Within TM, CaYS2 (P4/mmm) is found to have a calculated band gap of 0.00 eV.
Within r²SCAN+SOC, PbGe (P63mc) (on the lattice of SnGe) is found to have a calculated band gap of 0.00 eV.
NaSiH (P21/m) was studied in HSE06 hybrid DFT, where its calculated band gap equals 0.99 eV.
CuO (P42/mmc) (fixed PdO cell) was studied in HSE06 hybrid DFT, where its calculated band gap equals 0.00 eV.
RbKS (F-43m) was studied in WC, where its calculated band gap equals 2.22 eV.
Within vdW-DF3-opt1, NbNi2 (I4/mmm) is found to have a calculated band gap of 0.00 eV.
Within DD-r²SCANH, Rb2NaTa3O9 (P-3m1) is found to have a calculated band gap of 4.13 eV.
B2PAs (P-4m2) (P = 8 GPa) was studied in AM05, where its calculated band gap equals 0.86 eV.
Within r²SCAN+rVV10, HfMoS2Te2 (P-3m1) (remark: doubtful: it relaxed to a cell whose proportions differ from the given one's by over 8%) is found to have a calculated band gap of 0.00 eV.
Within HSE06 hybrid DFT, ZrMo2O8 (Pmn21) (-1.6% equibiaxial strain in (001)) is found to have a calculated band gap of 4.65 eV.
ordered CdS0.6Te0.4 (R3m) was studied in HSE06 hybrid DFT, where its calculated band gap equals 0.69 eV. Experimentally, CdS0.6Te0.4 (alloy) has an optical gap of 1.54 eV (film, direct allowed transition, Tauc plot).
Within HISS+SOC, TiRhCu2 (I4/mmm) is found to have a calculated band gap of 0.00 eV.
Within DFT (PBEsol), Fe3PtMn2 (Cmmm) (fixed Fe3PtPd2 cell) is found to have a calculated band gap of 0.00 eV.
4H-ZnS (shear strain of +4.5% between the [1-100] and [11-20] directions) was studied in HSE06 hybrid DFT, where its calculated band gap equals 3.31 eV. In experiments on unstrained ZnS (4H, P63mc), the band gap is 3.85 eV.
Within r²SCAN+rVV10, RaPbSeO6 (P312) is found to have a calculated band gap of 1.96 eV.
Mo2Co3Cu (P-6m2) was studied in r²SCAN-L, where its calculated band gap equals 0.00 eV.